## orthorhombic InSb3 (Amm2)
r2SCAN+rVV10 results
resistivity × MFP, worst axis: 53.1 ×10⁻¹⁶ Ω m²

## trigonal PuAcYO6 (P-31c)
r2SCAN+U results
Pu–O nearest-neighbor distance: 2.07 angstrom
Y–O nearest-neighbor distance: 2.26 angstrom
Ac–O nearest-neighbor distance: 2.56 angstrom